Computed values

compound, space group, functional, volume [Å³/atom]
tetragonal AgPd6Co, P4/mmm, r2SCAN, 15
tetragonal ordered Na2Se0.5S0.5, P4/mmm, r2SCAN, 24
monoclinic HgNaBF4, C2/m, r2SCAN, 16
orthorhombic Pb2Cs3Cl4F3, Imm2, r²SCAN+rVV10, 31